bilayer with Ca(OH)2 on top of SnSe2 | r2SCAN+rVV10 with HSE06 band edges (remark: this method failed a lab check: barrier for holes) | ΔEv (bottom layer relative to the top layer): -0.303 eV
bilayer with MoO3 on top of CdI2 | r2SCAN+rVV10 with HSE06 band edges (remark: unreliable, as it has next to no gap; this method failed a lab check: barrier for holes) | ΔEv (bottom layer relative to the top layer): 2.55 eV